Hf2TiV3In2C2 in Fmmm / r2SCAN (remark: doubtful: the cell and its end members may not have kept one structure) / ΔH_mix relative to HfTi2InC (P4/mmm) and HfV2InC (P4/mmm): -3.335 meV per atom
Hf2Ti3VIn2C2 in Fmmm / SevenNet-0 (machine-learned potential) (remark: doubtful: the cell and its end members may not have kept one structure) / ΔH_mix relative to HfTi2InC (P4/mmm) and HfV2InC (P4/mmm): 3.839 meV per atom